Calculated properties

amorphous InGaZnO_x (In/Ga/Zn molar ratio 1/3/6), mean spectrum of 8 random O atoms, pristine, quenched model 2, 1 eV broadening, energies calibrated against the measured ZnO peak by r2SCAN with half a core hole (remark: not checked against measurements; a learned potential made the glass) → σ_peak of the O K-edge absorption (single peak) 1.08 Mb
amorphous Ga-Zn oxide (Ga:Zn = 1:5), Zn atom (bonded to 4 O; 3.47 Å from the defect) (the lower in coupling of 2 such) at an O vacancy (charge +2; the missing O was bonded to 4 Zn; nearest metals Zn at 2.1 Å, Zn at 2.3 Å, Zn at 2.3 Å, Zn at 2.4 Å and Zn at 2.9 Å) by LAK on r2SCAN geometries (remark: such values missed their lab check; a learned potential made the glass) → nuclear quadrupole coupling constant C_Q of ⁶⁷Zn -17.9 MHz